DFT results

Task: estimate the DFT-r2SCAN result for wurtzite ZnS with Mg on 4.17% of the cation sites (stress-free, one quasi-random Zn46Mg2S48 cell, single domain) (remark: not checked against measurements).
Answer: piezoelectric constant e33 0.18 C/m², piezoelectric constant e31 -0.15 C/m², piezoelectric constant e15 -0.11 C/m² and piezoelectric constant e31,f of a clamped film -0.21 C/m²